Calculated properties

formula, case, method, remark, result
Cl/Ag(100) with 0.8 Cl atoms nm⁻² adsorbed on the originally clean surface, "removal of one surface atom as Ag(g), 1.33 nm² cell", r²SCAN+rVV10, not checked against measurements; an upper bound, "energy of removal at the most favourable site found, using surface ligands where any are needed 3.57 eV"
"atomic F adsorbed on Si-terminated RhSi(011) (MnP structure type, axes b < a < c)", 1.58 nm² cell, optB88-vdW//rev-vdW-DF2, not checked against measurements; the surface itself rearranges; lies above a mixture of thinner and denser layers in rev-vdW-DF2, "average formation energy per adsorbate at a coverage of 7.6 nm⁻², relative to gas-phase F₂ -3.86 eV"